Computed values

crystal, symmetry, functional, result
NaSrCuS2, "P2/c, monoclinic", r²SCAN, average QTAIM atomic volume of Na 9.1 Å³; average QTAIM atomic volume of Sr 19.5 Å³; average QTAIM atomic volume of Cu 20.6 Å³; average QTAIM atomic volume of S 34.1 Å³
Gd3Ni19B10, "C2/m, monoclinic", r²SCAN, average QTAIM atomic volume of Gd 14.8 Å³; average QTAIM atomic volume of Ni 10.7 Å³; average QTAIM atomic volume of B 7.9 Å³
thallium(I) hexafluorophosphate, "R-3m, rhombohedral", r²SCAN, average QTAIM atomic volume of Tl 30.1 Å³; average QTAIM atomic volume of P 2.1 Å³; average QTAIM atomic volume of F 14.4 Å³
Tl2Te2Se3, "C2/m, monoclinic", r2SCAN+rVV10, average QTAIM atomic volume of Tl 30.9 Å³; average QTAIM atomic volume of Te 32.8 Å³; average QTAIM atomic volume of Se 29.6 Å³
Cs2NaAu2, "C2/c, monoclinic", r²SCAN, average QTAIM atomic volume of Cs 42.5 Å³; average QTAIM atomic volume of Na 14.0 Å³; average QTAIM atomic volume of Au 46.3 Å³
Nb5V5Si6, "Pm, monoclinic", r²SCAN, average QTAIM atomic volume of Nb 15.3 Å³; average QTAIM atomic volume of V 10.5 Å³; average QTAIM atomic volume of Si 17.0 Å³
CoNi6Pt5, "Immm, orthorhombic", r²SCAN, average QTAIM atomic volume of Co 10.4 Å³; average QTAIM atomic volume of Ni 10.1 Å³; average QTAIM atomic volume of Pt 16.4 Å³
HfTi3Sb2As2, P3m1, r²SCAN, average QTAIM atomic volume of Hf 14.8 Å³; average QTAIM atomic volume of Ti 11.0 Å³; average QTAIM atomic volume of Sb 30.2 Å³; average QTAIM atomic volume of As 24.9 Å³
CaPtAl2, "R3m, rhombohedral", r²SCAN, average QTAIM atomic volume of Ca 15.2 Å³; average QTAIM atomic volume of Pt 42.1 Å³; average QTAIM atomic volume of Al 14.2 Å³
FeMoSbO6, "P42nm, tetragonal", r2SCAN+U, average QTAIM atomic volume of Fe 9.2 Å³; average QTAIM atomic volume of Mo 9.5 Å³; average QTAIM atomic volume of Sb 9.1 Å³; average QTAIM atomic volume of O 12.3 Å³
InSe2, Cmcm, r²SCAN, average QTAIM atomic volume of In 17.3 Å³; average QTAIM atomic volume of Se 28.4 Å³
La2AgAu4Ga3, "P-4m2, tetragonal", r²SCAN, average QTAIM atomic volume of La 22.8 Å³; average QTAIM atomic volume of Ag 19.3 Å³; average QTAIM atomic volume of Au 25.1 Å³; average QTAIM atomic volume of Ga 16.0 Å³
Ni5Cu, P-6m2, r²SCAN, average QTAIM atomic volume of Ni 10.7 Å³; average QTAIM atomic volume of Cu 10.8 Å³
SrPaF6, Fm-3m, r²SCAN, average QTAIM atomic volume of Sr 17.9 Å³; average QTAIM atomic volume of Pa 18.4 Å³; average QTAIM atomic volume of F 18.8 Å³
BaPt2In2, "I4/mmm, tetragonal", r²SCAN, average QTAIM atomic volume of Ba 25.6 Å³; average QTAIM atomic volume of Pt 27.7 Å³; average QTAIM atomic volume of In 20.2 Å³
Cm5Tc2O12, "C2/m, monoclinic", r²SCAN, ⟨V_Bader⟩(Cm) 17.3 Å³; average QTAIM atomic volume of Tc 10.0 Å³; average QTAIM atomic volume of O 13.4 Å³
Sc5Al3, I4/mmm, r²SCAN, average QTAIM atomic volume of Sc 14.7 Å³; average QTAIM atomic volume of Al 30.7 Å³
YPdPtAl, P-3m1, r²SCAN, average QTAIM atomic volume of Y 14.6 Å³; average QTAIM atomic volume of Pd 24.1 Å³; average QTAIM atomic volume of Pt 27.1 Å³; average QTAIM atomic volume of Al 8.8 Å³
Zr4CuZn, "P4/mmm, tetragonal", r²SCAN, average QTAIM atomic volume of Zr 18.8 Å³; average QTAIM atomic volume of Cu 20.1 Å³; average QTAIM atomic volume of Zn 21.1 Å³
YBiS, "P4/nmm, tetragonal", r2SCAN+rVV10, average QTAIM atomic volume of Y 16.0 Å³; average QTAIM atomic volume of Bi 41.0 Å³; average QTAIM atomic volume of S 29.2 Å³
C22H26F4I2N4O2, "P-1, triclinic", r2SCAN+rVV10, average QTAIM atomic volume of C 8.4 Å³; average QTAIM atomic volume of H 6.1 Å³; average QTAIM atomic volume of O 16.8 Å³; average QTAIM atomic volume of N 14.5 Å³; average QTAIM atomic volume of I 45.0 Å³; average QTAIM atomic volume of F 14.9 Å³
K3Au5Tl, "Imma, orthorhombic", r²SCAN, average QTAIM atomic volume of K 20.9 Å³; average QTAIM atomic volume of Au 28.1 Å³; average QTAIM atomic volume of Tl 33.8 Å³
Na2Pu2O7, "P21/m, monoclinic", r2SCAN+U, average QTAIM atomic volume of Na 8.8 Å³; average QTAIM atomic volume of Pu 14.3 Å³; average QTAIM atomic volume of O 15.7 Å³
Li3VO4·8H2O, "Pc, monoclinic", r2SCAN+rVV10, average QTAIM atomic volume of Li 3.1 Å³; average QTAIM atomic volume of V 7.7 Å³; average QTAIM atomic volume of O 19.1 Å³; average QTAIM atomic volume of H 1.7 Å³